Computed values

HSE06 on r2SCAN geometries gives an O atom (neighbours In at 2.08 Å (which has 4 O), Ga at 2.10 Å (4 O), Ga at 2.15 Å (5 O), In at 2.24 Å (6 O); 2.33 Å from the defect) at an O vacancy with one H 3.6 Å away (charge 0; as H on metal; the missing O was bonded to 1 In, 1 Ga and 1 Zn; the metals nearest to the vacant site are In at 1.9 Å, In at 2.0 Å, In at 2.1 Å, In at 3.3 Å and In at 3.8 Å) in amorphous In-Ga-Zn oxide (In:Ga:Zn = 2:1:2) (remark: a learned potential made the glass; this form is never the stable one in HSE06) a net s spin on the atom (in its PAW sphere) of 0.004 electrons and a net p spin on the atom (in its PAW sphere) of 0.065 electrons.
RPBE on r2SCAN geometries gives Rh impurity in tantalum carbide TaC [Fm$\bar{3}$m, no. 225] (chemical potentials bounded by the elemental phases or spontaneous vacancy formation, competing compounds not considered) (remark: not checked against measurements) an equilibrium activation energy of diffusion as an interstitial, from its most stable site (Ta-rich) of 6.86 eV and an equilibrium activation energy of diffusion as an interstitial, from its most stable site (C-rich) of 7.28 eV.
RPBE on r2SCAN+rVV10 geometries gives a shorted capacitor of polar (Pca21) Hf0.5Zr0.5O2 (111) between Pt(111) electrodes (6 cation planes thick, ordered alloy, fcc Pt strained to fit the film, abrupt single-domain model, polarization counted from cubic fluorite, with Nb in place of all the outermost cations and 1/2 O added for each outermost cation at its top interface, polarized away from the top interface) (remark: not checked against measurements; an electrode reconstructed) an out-of-plane electric field in the film (negative if it opposes the polarization) of 2.7 MV/cm.
binary-encounter-Bethe (BEB) theory on G0W0 levels//ωB97X-D3(BJ) predicts that gaseous NFBr (name: bromofluoronitrogen) (remark: not checked against measurements) has an electron energy at the peak of the ionization cross section of 83 eV.
transition-state theory on rev-vdW-DF2 with r2SCAN+rVV10's prefactor gives a single Pb adatom on monolayer 1T-PtSe2 (remark: the same calculation in r2SCAN+rVV10 missed its lab check on barriers) a rate per path of hopping in the easiest direction (25 °C) of 8.4e+09 s⁻¹ and a rate per path of hopping in the easiest direction (100 °C) of 2.3e+10 s⁻¹.
r2SCAN+rVV10 predicts that Al$_{0.75}$Sc$_{0.25}$N in the flat-layer P6_3/mmc-type hexagonal structure (planarity imposed), with Mg on 8.33% and Ti on 8.33% of cation sites (stress-free, Al$_{28}$Sc$_{12}$Ti$_4$Mg$_4$N$_{48}$ SQS supercell, one configuration) has an effective coordination number of Mg of 4.8, a mean bond length of Mg of 2.108 Å, an effective coordination number of N of 4.5 and a mean bond length of N of 2.010 Å.
HSE06 ΔSCF on r2SCAN geometries predicts that La on Zr's site next to Y on Zr's site in monoclinic ZrO2 [P21/c] (charge 0, atom: Y with 7 O at 2.13 to 2.47 Å, part of the defect) (remark: such values missed their lab check, which had only other elements) has a core-level Y 3d binding-energy shift (relative to Y on Zr's site at charge -1) of 0.53 eV.
ωB97M-V/C-PCM//B3LYP-D4 predicts that the Si-O acid hydrolysis step in wet etching of Hf silicate with aqueous H$_3$O⁺ (cluster model SiF$_3$-OHf(OH)$_3$) (extra explicit waters: 3, etchant: 1 M, mechanism: associative) (remark: this method missed its lab check; the metal has fewer neighbors than in many solids, so may react far more easily than its film; the metal may hold too few waters; forms with a further bridge, which can be much lower, were left out) has a Gibbs energy barrier at 25 °C (largest rise from the reactants or any minimum reached first) of 59.7 kJ/mol and a log10 of the Eyring rate per bond in s⁻¹ (25 °C, 1 mol/L of etchant) of 2.3.